First-principles data

orthorhombic Nb2CN (Imm2), neutral carbon vacancy, 32-atom cell, μi = μi(pure element)
functional: r²SCAN
formation energy: 1.68 eV

orthorhombic W3MoS8 (Pmm2), neutral sulfur-on-tungsten antisite defect (site 1 of 3), 24-atom cell, μi = μi(pure element)
functional: PBE+D3(BJ)
formation energy: 5.73 eV

In3Al3As5Sb (Cm), neutral Al vacancy (site 2 of 3), 36-atom cell, from the pure elements
functional: PBE
remark: doubtful
formation energy: 2.80 eV

trigonal HfZrSe3Te (P3m1), neutral hafnium-on-zirconium antisite defect, 24-atom cell, μi = μi(pure element)
functional: rev-vdW-DF2
formation energy: 0.08 eV

cristobalite-type boron arsenate, neutral arsenic vacancy, 30-atom cell, μi = μi(pure element)
functional: revTPSS
remark: doubtful: it includes the strain energy of another functional's geometry
formation energy: 8.49 eV

cubic HfZrW4 (F-43m), neutral tungsten vacancy, 24-atom cell, μi = μi(pure element)
functional: PET-OMat-S (machine-learned potential)
formation energy: 3.52 eV

HfN (P63/mmc), neutral N vacancy, under -3% of biaxial strain in the (0001) plane, 36-atom cell, Hf-rich
functional: MACE-MPA-0 (machine-learned potential)
formation energy: -0.06 eV

Fe2Co21B6 (Fm-3m), neutral B vacancy, 29-atom cell, from the pure elements
functional: PBE
formation energy: 1.82 eV